DFT results

Crystal, Method, Remark, Result
amorphous Ti0.73Ta0.18Si0.09Ox, r²SCAN with HSE06's shift, a learned potential made the glass, theoretical Tauc-plot optical bandgap 4.14 eV; RI at 633 nm 2.253
amorphous Hf63Si37 oxide, r²SCAN with HSE06's shift, a learned potential made the glass, theoretical Tauc-plot optical bandgap 5.72 eV; RI at 633 nm 1.859
"amorphous Hf-Si-O-N (cation ratio Hf:Si = 74:26, N/(N+O) = 0.43)", r²SCAN with HSE06's shift, a learned potential made the glass, theoretical Tauc-plot optical bandgap 3.59 eV; RI at 633 nm 2.265
amorphous Ti0.38Nb0.29Si0.17Al0.16Ox, r²SCAN with HSE06's shift, a learned potential made the glass, theoretical Tauc-plot optical bandgap 4.17 eV; RI at 633 nm 2.060
amorphous Ta0.5La0.24Zr0.19Te0.07Ox, r²SCAN with HSE06's shift, a learned potential made the glass, theoretical Tauc-plot optical bandgap 4.63 eV; RI at 633 nm 2.109
amorphous NbSiOx (Nb:Si = 77:23), r²SCAN with HSE06's shift, a learned potential made the glass, theoretical Tauc-plot optical bandgap 4.26 eV; RI at 633 nm 1.984
"amorphous Sn–Ge–Sb–Te (14 at.% Sn, 13 at.% Ge, 19 at.% Sb and 54 at.% Te)", r²SCAN with HSE06's shift, "a learned potential made the glass; this method failed a lab check: Tauc gap, between like materials", theoretical Tauc-plot optical bandgap 0.430 eV
amorphous Zr0.56Ta0.44Ox, r²SCAN with HSE06's shift, a learned potential made the glass, theoretical Tauc-plot optical bandgap 4.74 eV; RI at 633 nm 2.167
amorphous In0.54Zr0.26W0.2Ox, r²SCAN with HSE06's shift, a learned potential made the glass, theoretical Tauc-plot optical bandgap 3.87 eV; RI at 633 nm 2.109
"amorphous Si-Al-O-N (cation ratio Si:Al = 76:24, N/(N+O) = 0.19)", r²SCAN with HSE06's shift, a learned potential made the glass, theoretical Tauc-plot optical bandgap 6.00 eV; RI at 633 nm 1.625
"amorphous Si-Al-B-O-N (cation ratio Si:Al:B = 70:24:6, N/(N+O) = 0.68)", r²SCAN with HSE06's shift, a learned potential made the glass, theoretical Tauc-plot optical bandgap 4.69 eV; RI at 633 nm 1.903
"amorphous Hf-Al-Y-O-N (cation ratio Hf:Al:Y = 56:30:14, N/(N+O) = 0.22)", r²SCAN with HSE06's shift, a learned potential made the glass, theoretical Tauc-plot optical bandgap 3.88 eV; RI at 633 nm 2.102